Relaxed structures from a DFT study of interstitial N at the threading screw (c-type) dislocation in AlN (P63mc)

They can include metastable forms and reference structures, such as a clean host or a free molecule. Learned potentials proposed many of the starting structures, and made any amorphous part.

The defect in the dipole's cell (Al336N337, charge -2, net moment 1 μB), relaxed in r2SCAN:
673
Lattice="17.0646 -18.8737 2.4891 20.2065 18.8737 -2.4891 0 0 9.9566" pbc="T T T"
N 26.648 11.681 -1.419
N 17.38 11.673 -1.311
N 15.845 14.333 -1.265
N 20.465 11.69 -1.194
N 23.558 11.693 -1.232
N 18.92 14.403 -1.072
Al 14.229 9.902 -1.019
N 22.017 14.401 -1.032
Al 26.672 9.873 -0.882
Al 15.8 7.229 -0.824
Al 25.116 7.184 -0.77
Al 17.353 9.887 -0.757
Al 15.794 12.549 -0.797
N 20.465 17.103 -0.764
Al 18.901 7.19 -0.652
Al 20.456 9.885 -0.65
Al 23.563 9.884 -0.695
Al 25.124 12.573 -0.671
Al 17.346 4.507 -0.565
Al 23.575 4.481 -0.558
Al 22.01 7.184 -0.635
Al 18.902 12.585 -0.604
Al 22.012 12.581 -0.563
Al 20.454 4.494 -0.486
Al 17.34 15.272 -0.464
Al 20.457 15.275 -0.362
N 34.389 1.819 -0.22
N 4.918 4.508 -0.102
Al 1.807 0.884 0.109
Al 4.904 0.883 0.102
N 31.212 1.848 0.128
N 7.982 4.619 0.099
Al 14.112 -0.92 0.192
Al 26.543 -0.948 0.181
Al 35.963 0.884 0.165
N 9.336 2.08 0.177
N 32.853 4.528 0.212
Al 7.945 0.929 0.257
Al 32.793 0.889 0.321
N 9.599 7.214 0.4
Al 15.766 -3.58 0.485
Al 25.074 -3.594 0.476
Al 6.457 3.599 0.486
N 11.159 9.906 0.54
N 11.069 -4.504 0.6
Al 29.63 -1.468 0.586
N 11.158 4.511 0.588
N 29.711 4.516 0.65
N 29.768 -4.518 0.661
Al 11.065 1.505 0.673
Al 12.665 -3.529 0.821
Al 7.981 6.357 0.807
N 12.709 7.213 0.759
Al 26.598 -6.345 0.871
Al 28.059 -3.769 0.878
Al 31.322 3.559 0.913
Al 9.45 3.778 0.885
N 28.184 7.196 0.858
N 14.259 9.913 0.884
N 12.871 1.968 1.035
N 26.634 9.878 1.018
N 7.985 -4.488 1.06
N 31.452 -1.93 1.064
N 28.121 1.821 1.084
N 26.584 4.518 1.055
N 14.278 4.56 1.093
N 15.814 7.218 1.076
N 25.071 7.198 1.126
N 17.364 9.902 1.141
N 15.814 12.61 1.095
Al 11.133 -6.291 1.177
N 9.569 -1.739 1.23
Al 11.119 6.315 1.165
N 18.898 7.184 1.248
N 20.452 9.894 1.25
N 23.541 9.898 1.205
N 25.097 12.595 1.231
Al 9.574 -8.999 1.312
Al 29.736 -6.275 1.276
N 17.34 4.477 1.334
N 23.53 4.477 1.344
Al 29.776 6.275 1.27
N 21.99 7.185 1.266
Al 12.674 9.014 1.317
N 18.915 12.606 1.295
N 22.005 12.601 1.337
N 4.911 -4.478 1.355
N 20.435 4.473 1.415
N 17.376 15.314 1.426
Al 9.569 -3.622 1.515
N 6.439 -1.777 1.537
N 25.062 1.774 1.503
Al 28.175 3.633 1.492
Al 28.222 8.973 1.456
Al 14.221 11.716 1.484
N 20.466 15.302 1.536
Al 8.02 -6.307 1.551
Al 31.322 -3.615 1.648
N 15.763 1.752 1.571
N 21.976 1.769 1.642
Al 12.703 3.689 1.556
Al 26.651 6.298 1.608
Al 14.235 6.353 1.573
Al 15.785 9.018 1.625
N 3.363 -1.772 1.685
N 34.398 -1.756 1.7
N 18.871 1.77 1.651
Al 25.104 8.981 1.707
Al 26.657 11.646 1.665
Al 17.332 6.301 1.808
Al 23.553 6.287 1.835
Al 18.894 8.99 1.801
Al 22.002 8.985 1.829
Al 17.341 11.697 1.763
Al 23.558 11.68 1.846
Al 15.763 14.419 1.769
Al 6.475 -3.613 1.924
Al 29.447 0.941 1.934
Al 15.77 3.611 1.907
Al 25.109 3.6 1.906
Al 20.444 6.29 1.899
Al 20.45 11.685 1.882
N 17.29 -0.929 1.976
N 20.401 -0.925 1.952
N 23.483 -0.936 1.959
N 26.483 -0.95 2.034
N 1.807 0.924 2.009
N 4.909 0.93 2.007
Al 18.893 14.384 2.011
Al 22.01 14.376 2.046
Al 3.364 -3.603 2.09
N 14.087 -0.974 2.112
N 7.952 0.942 2.122
Al 26.584 0.881 2.134
N 35.96 0.93 2.059
Al 18.882 3.601 2.059
Al 21.996 3.596 2.057
N 18.862 -3.613 2.242
N 21.971 -3.619 2.247
Al 7.886 -0.885 2.232
N 29.37 -0.772 2.182
Al 10.672 -0.711 2.207
Al 14.134 0.95 2.181
N 32.774 0.944 2.236
N 18.875 -14.375 2.342
Al 32.702 -0.976 2.328
Al 4.9 -0.912 2.349
Al 17.313 0.912 2.322
Al 20.43 0.909 2.34
Al 23.54 0.905 2.3
Al 20.458 17.072 2.303
N 15.756 -14.371 2.44
N 20.423 -6.299 2.424
N 15.747 -3.617 2.38
N 25.082 -3.632 2.382
Al 1.804 -0.911 2.398
Al 35.95 -0.91 2.409
N 10.977 1.006 2.436
N 6.477 3.622 2.392
N 17.319 -11.687 2.519
N 20.428 -11.68 2.486
N 18.872 -8.991 2.516
N 21.978 -8.981 2.545
N 17.315 -6.3 2.483
N 23.537 -6.31 2.514
N 23.523 -11.646 2.603
N 15.768 -9 2.63
Al 18.859 -1.781 2.645
Al 21.958 -1.783 2.645
N 14.208 -11.671 2.695
N 25.098 -8.995 2.725
N 14.208 -6.339 2.687
N 12.637 -3.68 2.726
N 28.183 -3.679 2.72
Al 15.736 -1.767 2.718
Al 25.023 -1.785 2.738
Al 3.355 1.78 2.688
N 9.554 3.701 2.744
N 8.026 6.33 2.707
N 26.645 -6.322 2.768
Al 6.438 1.787 2.782
Al 34.384 1.752 2.821
N 31.333 3.726 2.798
Al 17.32 -15.297 2.892
Al 20.424 -15.295 2.865
N 12.645 -8.991 2.884
Al 20.423 -4.479 2.893
Al 28.092 -1.772 2.908
Al 18.876 -12.599 3.038
N 11.081 -11.675 2.991
Al 17.325 -4.48 2.956
Al 23.527 -4.485 2.967
Al 9.494 1.856 3.049
Al 4.908 4.486 2.973
Al 14.211 -15.299 3.061
Al 15.774 -12.6 3.142
Al 21.971 -12.585 3.082
Al 17.332 -9.901 3.144
Al 20.426 -9.888 3.104
Al 18.879 -7.185 3.062
Al 21.974 -7.177 3.084
N 11.086 -6.303 3.078
N 11.159 6.285 3.066
Al 23.515 -9.866 3.217
N 9.536 -8.99 3.211
Al 15.79 -7.207 3.189
N 29.787 -6.239 3.18
Al 14.241 -4.54 3.171
Al 26.621 -4.494 3.24
Al 7.977 4.528 3.23
N 29.735 6.293 3.167
N 12.712 8.98 3.217
Al 14.231 -9.894 3.326
Al 25.073 -7.189 3.261
Al 12.725 -1.959 3.314
Al 32.907 4.54 3.276
Al 12.674 -12.587 3.383
N 9.429 -3.725 3.384
Al 31.377 1.978 3.375
N 28.023 3.774 3.371
N 28.193 8.988 3.355
N 14.272 11.683 3.381
Al 26.637 -9.862 3.468
Al 12.68 -7.207 3.475
N 7.961 -6.33 3.452
N 12.669 3.53 3.453
N 14.248 6.278 3.468
N 26.593 6.347 3.51
Al 9.567 7.204 3.47
N 15.809 8.982 3.523
Al 11.122 -9.904 3.619
Al 28.195 -7.155 3.574
N 31.339 -3.433 3.577
N 29.616 1.585 3.588
N 25.078 9.001 3.607
Al 11.128 9.906 3.617
N 26.641 11.668 3.565
Al 11.104 -4.519 3.667
Al 11.075 4.507 3.685
Al 29.74 4.455 3.711
N 17.345 6.272 3.707
N 23.527 6.28 3.739
N 18.911 8.972 3.7
N 21.999 8.983 3.731
N 17.388 11.667 3.657
N 23.556 11.699 3.747
N 15.893 14.347 3.653
Al 9.569 -7.216 3.835
Al 29.729 -4.406 3.752
N 6.437 -3.577 3.834
N 10.965 -1.368 3.801
N 15.782 3.566 3.798
N 25.051 3.58 3.818
N 20.441 6.272 3.799
Al 12.664 7.203 3.848
N 20.468 11.688 3.784
Al 28.216 7.184 3.927
N 18.94 14.391 3.912
N 22.029 14.401 3.946
N 3.351 -3.574 3.99
N 26.546 0.864 3.999
N 18.878 3.574 3.957
N 21.97 3.572 3.957
Al 14.227 9.899 3.962
N 7.91 -0.867 4.078
N 14.123 0.868 4.096
Al 27.957 2.059 4.138
Al 14.198 4.496 4.147
Al 26.665 9.868 4.1
Al 7.973 -4.6 4.176
Al 9.292 -2.058 4.208
N 4.893 -0.877 4.248
N 17.302 0.878 4.215
N 20.415 0.879 4.239
N 23.504 0.874 4.202
Al 26.591 4.591 4.194
Al 15.776 7.199 4.153
Al 25.086 7.217 4.213
Al 17.347 9.878 4.217
Al 15.814 12.56 4.155
N 20.523 17.105 4.205
N 1.813 -0.877 4.294
N 35.986 -0.865 4.295
N 32.834 -0.849 4.267
Al 12.463 1.773 4.256
Al 18.888 7.186 4.324
Al 21.995 7.19 4.345
Al 20.451 9.884 4.327
Al 23.554 9.894 4.285
Al 25.124 12.577 4.307
Al 4.908 -4.507 4.434
Al 17.313 4.497 4.41
Al 23.536 4.495 4.425
Al 18.907 12.577 4.375
Al 22.013 12.583 4.416
N 18.878 -1.813 4.544
N 21.974 -1.816 4.545
Al 20.433 4.494 4.492
Al 17.373 15.278 4.502
N 15.799 -1.824 4.613
N 25.071 -1.819 4.638
N 3.387 1.809 4.589
Al 15.707 1.807 4.591
Al 25.083 1.796 4.616
Al 20.475 15.276 4.61
N 28.059 -2.015 4.74
Al 6.44 -1.811 4.675
Al 34.396 -1.788 4.718
N 6.523 1.809 4.683
Al 18.862 1.808 4.72
Al 21.98 1.805 4.721
N 34.448 1.824 4.721
N 17.322 -15.264 4.792
N 20.432 -15.263 4.766
N 20.432 -4.503 4.793
Al 3.357 -1.809 4.769
Al 31.233 -1.669 4.764
N 18.881 -12.58 4.939
N 17.326 -4.508 4.855
N 23.55 -4.511 4.869
N 9.702 1.858 4.907
N 4.941 4.497 4.876
N 14.207 -15.262 4.957
N 15.767 -12.577 5.042
N 21.988 -12.572 4.983
N 17.33 -9.898 5.044
N 20.435 -9.886 5.005
N 18.88 -7.197 4.962
N 21.989 -7.191 4.985
Al 17.343 -0.881 5.049
Al 20.432 -0.883 5.032
Al 23.528 -0.879 5.05
N 23.541 -9.877 5.116
N 15.788 -7.228 5.088
N 14.265 -4.617 5.067
N 26.669 -4.547 5.132
N 12.915 -2.077 5.146
Al 26.674 -0.911 5.108
Al 1.823 0.884 5.087
Al 4.939 0.88 5.09
Al 35.993 0.884 5.139
N 8.059 4.516 5.12
Al 17.309 -17.096 5.202
N 14.215 -9.876 5.225
N 25.102 -7.211 5.157
Al 14.305 -0.925 5.22
Al 8.132 0.923 5.186
N 31.495 1.996 5.218
N 32.89 4.581 5.177
N 12.665 -12.53 5.277
Al 18.887 -3.578 5.321
Al 21.989 -3.58 5.324
Al 32.929 0.908 5.329
Al 18.875 -14.398 5.42
N 26.671 -9.883 5.367
N 12.651 -7.209 5.377
Al 15.791 -3.596 5.446
N 29.819 -0.673 5.404
N 9.609 7.195 5.367
Al 15.771 -14.403 5.517
N 11.093 -9.891 5.519
N 28.243 -7.192 5.471
Al 20.433 -6.277 5.503
Al 25.097 -3.581 5.462
Al 6.48 3.581 5.48
N 11.154 9.879 5.516
Al 17.332 -11.701 5.597
Al 20.426 -11.689 5.564
Al 18.883 -8.988 5.593
Al 21.976 -8.975 5.626
Al 17.34 -6.288 5.558
Al 23.536 -6.278 5.596
N 11.092 -4.507 5.565
Al 11.189 -1.497 5.649
Al 29.765 1.17 5.568
N 11.178 4.505 5.578
N 29.725 4.502 5.617
Al 23.513 -11.668 5.691
Al 15.797 -9.005 5.711
N 9.541 -7.204 5.736
N 29.847 -4.465 5.659
N 12.705 7.194 5.745
Al 14.239 -11.677 5.772
Al 25.08 -8.984 5.804
Al 14.268 -6.352 5.78
Al 26.635 -6.296 5.839
Al 28.183 -3.554 5.824
Al 9.581 3.533 5.805
Al 8.019 6.298 5.777
N 28.185 7.204 5.829
Al 12.801 -3.774 5.856
Al 31.389 3.677 5.94
N 14.262 9.883 5.861
Al 12.678 -9.004 5.962
N 9.383 -1.963 6.02
N 28.014 1.908 5.964
N 14.266 4.49 6.03
N 15.81 7.19 6.049
N 26.646 9.898 6
Al 11.119 -11.697 6.074
Al 11.132 -6.309 6.143
N 7.974 -4.554 6.08
N 26.607 4.537 6.094
N 25.076 7.208 6.113
N 17.377 9.866 6.116
N 15.864 12.519 6.056
N 12.684 1.744 6.195
Al 11.115 6.292 6.155
Al 29.774 6.279 6.223
N 18.904 7.174 6.225
N 21.995 7.182 6.246
N 20.459 9.888 6.229
N 23.546 9.903 6.185
N 25.11 12.606 6.207
Al 9.575 -9.004 6.288
Al 29.746 -6.25 6.251
N 4.914 -4.472 6.333
N 17.341 4.478 6.313
N 23.536 4.47 6.324
Al 12.674 8.996 6.295
N 18.927 12.59 6.278
N 22.015 12.601 6.316
N 20.442 4.47 6.394
Al 28.229 8.982 6.433
Al 14.235 11.682 6.449
N 17.388 15.292 6.413
Al 9.55 -3.683 6.539
N 25.101 1.734 6.517
N 15.812 1.778 6.495
Al 12.681 3.626 6.486
Al 28.209 3.618 6.524
Al 14.23 6.307 6.527
N 20.483 15.3 6.51
Al 8.016 -6.347 6.554
N 34.586 -1.769 6.614
N 6.494 -1.747 6.571
N 18.889 1.771 6.622
N 21.993 1.764 6.624
Al 26.66 6.318 6.604
Al 15.787 8.994 6.597
Al 26.681 11.678 6.643
Al 31.411 -3.661 6.685
N 3.394 -1.768 6.67
N 31.723 -1.85 6.657
Al 25.113 8.994 6.689
Al 17.37 11.647 6.745
Al 17.336 6.297 6.786
Al 23.56 6.284 6.815
Al 18.905 8.975 6.78
Al 22.01 8.984 6.808
Al 23.571 11.686 6.824
Al 15.856 14.262 6.793
Al 6.484 -3.607 6.903
N 20.435 -0.925 6.932
N 23.546 -0.937 6.945
Al 15.777 3.614 6.885
Al 25.12 3.583 6.881
Al 20.451 6.286 6.878
Al 20.464 11.679 6.862
N 26.749 -1.009 7.03
N 17.338 -0.929 6.954
N 1.837 0.927 6.988
N 4.955 0.932 6.985
N 36.005 0.935 7.047
Al 18.889 3.601 7.034
Al 22.004 3.592 7.039
Al 18.918 14.374 6.984
Al 22.026 14.376 7.023
N 17.338 -17.06 7.102
Al 3.375 -3.6 7.072
N 14.3 -0.937 7.084
Al 26.743 0.904 7.111
N 8.159 0.977 7.106
N 18.878 -3.613 7.222
N 21.988 -3.619 7.223
Al 8.123 -0.947 7.176
Al 30.298 -0.669 7.172
Al 11.571 0.728 7.174
Al 14.361 0.89 7.194
N 32.932 0.946 7.205
N 18.886 -14.376 7.321
Al 4.947 -0.909 7.332
Al 17.352 0.913 7.296
Al 20.449 0.909 7.319
Al 23.567 0.902 7.29
Al 20.493 17.064 7.295
N 15.769 -14.367 7.417
N 20.431 -6.301 7.403
N 15.771 -3.62 7.352
N 25.104 -3.637 7.357
N 11.281 -0.989 7.405
Al 1.846 -0.907 7.378
Al 33.133 -0.882 7.366
Al 36.054 -0.906 7.398
N 6.498 3.618 7.376
N 17.326 -11.686 7.497
N 20.437 -11.685 7.465
N 18.878 -8.993 7.494
N 21.986 -8.991 7.525
N 17.324 -6.303 7.459
N 23.543 -6.309 7.495
N 23.546 -11.68 7.587
N 15.775 -8.994 7.611
Al 18.89 -1.782 7.627
Al 21.995 -1.785 7.622
N 14.221 -11.653 7.672
N 25.1 -9.009 7.7
N 26.651 -6.352 7.728
N 14.224 -6.325 7.681
N 12.695 -3.694 7.715
N 28.218 -3.714 7.711
Al 15.811 -1.784 7.739
Al 25.124 -1.777 7.676
N 29.794 1.069 7.651
Al 3.384 1.783 7.663
Al 6.51 1.769 7.718
N 9.61 3.684 7.711
N 8.037 6.338 7.67
Al 20.437 -15.297 7.843
Al 34.443 1.79 7.837
N 31.335 3.691 7.818
Al 17.33 -15.296 7.869
N 12.648 -8.983 7.862
Al 17.339 -4.485 7.931
Al 20.436 -4.48 7.871
Al 23.538 -4.48 7.948
Al 14.224 -15.291 8.027
Al 18.882 -12.599 8.017
N 11.09 -11.666 7.975
Al 18.885 -7.187 8.04
N 11.091 -6.278 8.044
Al 12.756 -1.849 8.015
Al 4.92 4.479 7.955
Al 15.78 -12.595 8.118
Al 21.981 -12.596 8.063
Al 17.337 -9.9 8.124
Al 20.431 -9.892 8.083
Al 21.98 -7.182 8.062
N 29.777 -6.316 8.149
N 11.162 6.304 8.057
N 29.739 6.291 8.127
Al 23.524 -9.888 8.193
N 9.54 -8.972 8.19
Al 15.799 -7.203 8.177
Al 25.074 -7.202 8.232
Al 14.271 -4.524 8.198
Al 26.62 -4.535 8.181
Al 28.173 -1.956 8.229
Al 31.317 1.849 8.186
Al 8.005 4.541 8.159
N 12.712 8.988 8.195
Al 14.237 -9.882 8.306
Al 9.52 1.962 8.3
Al 32.91 4.515 8.278
N 28.196 8.981 8.333
Al 12.695 -12.557 8.367
Al 26.634 -9.884 8.444
Al 12.683 -7.197 8.448
N 8.002 -6.272 8.449
N 9.581 -3.522 8.438
N 28.198 3.553 8.42
N 12.821 3.729 8.356
N 14.288 6.333 8.428
N 14.266 11.679 8.352
N 31.45 -3.829 8.526
N 26.64 6.285 8.496
Al 9.567 7.205 8.454
N 15.819 8.999 8.499
Al 11.124 -9.893 8.599
Al 28.184 -7.192 8.554
Al 11.146 4.52 8.644
N 25.094 8.984 8.586
Al 11.123 9.897 8.597
Al 11.176 -4.501 8.663
Al 29.758 -4.521 8.731
N 29.908 -1.426 8.734
Al 29.793 4.491 8.712
N 17.359 6.281 8.689
N 23.545 6.268 8.714
N 18.915 8.975 8.682
N 22.005 8.98 8.709
Al 9.586 -7.197 8.826
N 6.468 -3.562 8.794
N 11.282 1.376 8.776
N 15.814 3.579 8.795
N 25.089 3.553 8.773
N 20.453 6.272 8.778
Al 12.68 7.216 8.815
N 18.901 3.574 8.934
N 21.995 3.57 8.937
Al 28.229 7.179 8.915
N 3.371 -3.573 8.97
N 26.709 0.828 9.015
N 14.338 0.871 9.041
Al 8.054 -4.492 9.134
N 8.131 -0.864 9.091
Al 28.432 1.726 9.086
Al 26.681 4.479 9.131
Al 14.279 4.601 9.145
Al 31.596 -2.053 9.166
N 4.951 -0.875 9.224
N 33.024 -0.843 9.203
N 17.359 0.879 9.196
N 20.445 0.879 9.218
N 23.554 0.871 9.183
Al 12.958 2.061 9.179
Al 9.794 -1.769 9.251
N 1.84 -0.879 9.277
N 36.028 -0.879 9.3
Al 4.939 -4.496 9.409
N 18.851 -1.811 9.527
N 21.954 -1.819 9.518
Al 6.548 -1.804 9.59
N 15.719 -1.808 9.641
N 25.022 -1.847 9.563
N 3.362 1.812 9.562
N 6.447 1.826 9.613
Al 15.813 1.813 9.631
Al 25.179 1.784 9.556
N 20.445 -15.261 9.743
Al 3.396 -1.808 9.742
Al 18.901 1.809 9.706
Al 22.017 1.801 9.698
N 17.334 -15.257 9.77
N 17.3 -4.5 9.833
N 20.417 -4.502 9.771
N 23.526 -4.517 9.847
Al 34.463 -1.807 9.767
N 14.223 -15.248 9.93
N 18.882 -12.576 9.917
N 18.869 -7.193 9.942
N 12.539 -1.856 9.873
N 15.77 -12.569 10.019
N 21.991 -12.578 9.963
N 17.322 -9.888 10.024
N 20.43 -9.886 9.984
N 21.978 -7.194 9.961
N 27.901 -2.126 10.043
Al 17.305 -0.879 10.038
Al 20.417 -0.884 10.009
Al 23.509 -0.889 10.014
N 23.533 -9.885 10.091
N 15.762 -7.198 10.073
N 25.078 -7.239 10.131
N 26.583 -4.641 10.072
N 14.185 -4.516 10.089
Al 17.34 -17.086 10.184
N 14.209 -9.874 10.205
N 12.665 -12.546 10.265
N 26.664 -9.888 10.347
N 12.637 -7.198 10.346
Al 18.87 -3.577 10.299
Al 21.974 -3.58 10.303
Al 18.884 -14.394 10.398
Al 15.782 -14.391 10.494
Al 20.428 -11.689 10.542
N 11.092 -9.887 10.497
N 28.221 -7.211 10.458
Al 17.327 -6.279 10.541
Al 20.425 -6.276 10.481
Al 17.332 -11.693 10.575
Al 18.878 -8.984 10.572
Al 21.972 -8.977 10.601
Al 23.525 -6.285 10.569
Al 23.517 -11.672 10.661
Al 15.785 -8.989 10.69
N 9.544 -7.195 10.723
Al 14.237 -11.678 10.754
Al 25.069 -8.999 10.782
Al 14.227 -6.297 10.752
Al 12.675 -8.993 10.94
Al 11.122 -11.693 11.046
N 17.317 -17.06 12.083
